Calculated properties

DFT (PBEsol) run on antipolar o-Hf0.5Zr0.5O2 (Pbca) with Ti substituted at 6.25% of the cation sites, clamped to the polar phase's (111) plane at +3% biaxial strain, in its own lowest orientation, one quasi-random Hf15Zr15Ti2O64 cell (remark: not checked against measurements) finished: computed band-gap energy (counting any defect levels) = 2.86 eV